Computed values

| formula | space group | case | theory | remark | result | experimental value |
|---|---|---|---|---|---|---|
| PdPtTe2 | P-3m1 | 3 + 3 superlattice | r²SCAN | doubtful: the k-mesh, or the interpolation on it, may be too coarse | density of states within about 0.4 eV of the Fermi energy 0.522 states/eV per atom | - |
| ordered Al0.5Ga0.5Te | #129 | 2 + 2 superlattice | HSE06 | - | density of states within about 0.4 eV of the Fermi energy 0.373 states/eV per atom | - |
| ordered Ta0.5Nb0.5MoC | #156 | - | LDA | - | density of states within about 0.4 eV of the Fermi energy 0.385 states/eV per atom | - |
| PdPt2NiSi2 | P3m1 | - | vdW-DF-C09 | - | density of states within about 0.4 eV of the Fermi energy 0.311 states/eV per atom | - |
| VMoNi4 | #47 | 1 + 1 superlattice | r²SCAN | - | density of states within about 0.4 eV of the Fermi energy 0.756 states/eV per atom; modulus of rigidity (Hill average) 97.31 GPa; polycrystalline Young's modulus (Hill) 257.7 GPa; Poisson's ratio (Voigt–Reuss–Hill average) 0.324; aggregate compressional wave velocity V_P 6.403 km s⁻¹; aggregate shear-wave velocity V_S 3.266 km s⁻¹ | - |
| La4MgAgPb2 | #129 | 2 + 2 superlattice | PBEsol | - | density of states within about 0.4 eV of the Fermi energy 0.872 states/eV per atom | - |
| ordered Ba0.5Sr0.5Mg3Ag2 | #47 | 1 + 1 superlattice | WC | - | density of states within about 0.4 eV of the Fermi energy 0.544 states/eV per atom | - |
| LuIrAl2 | Cmcm | - | vdW-DF-C09 | - | density of states within about 0.4 eV of the Fermi energy 0.534 states/eV per atom | - |
| CrCoGe | #194 | - | LDA | - | density of states within about 0.4 eV of the Fermi energy 1.159 states/eV per atom; degree of spin polarisation around E_F 25.86 %; largest local magnetic moment (spin contribution) 1.199 μB | - |
| ordered In2Se0.5S0.5 | #38 | - | r2SCAN+SOC | - | density of states within about 0.4 eV of the Fermi energy 0.239 states/eV per atom | - |
| NaCl-type InAs | - | - | SOGGA | - | density of states within about 0.4 eV of the Fermi energy 0.510 states/eV per atom; modulus of rigidity (Hill average) 28.94 GPa; polycrystalline Young's modulus (Hill) 77.08 GPa; elastic modulus C11 162.5 GPa; elastic modulus C12 33.23 GPa; elastic modulus C44 15.75 GPa | InAs (F-43m): shear modulus 28 GPa, Young's modulus 74 GPa |
| SrAuZn | #62 | - | HSE06 | - | density of states within about 0.4 eV of the Fermi energy 0.490 states/eV per atom | - |
| Sr2AgPdAu8 | #187 | 2 + 2 superlattice | PBEsol | - | density of states within about 0.4 eV of the Fermi energy 0.340 states/eV per atom | - |
| Mn3Fe3Co2 | #25 | 1 + 1 superlattice | r²SCAN | doubtful: the average over energy may be far from the value at the Fermi level itself, and can even change the other way | density of states within about 0.4 eV of the Fermi energy 1.057 states/eV per atom | - |
| CoSiGe | P4/nbm | 2 + 2 superlattice | r²SCAN | - | density of states within about 0.4 eV of the Fermi energy 0.367 states/eV per atom | - |
| Hf2RuRh | #123 | 2 + 2 superlattice | MS-PBEl | - | density of states within about 0.4 eV of the Fermi energy 0.653 states/eV per atom | - |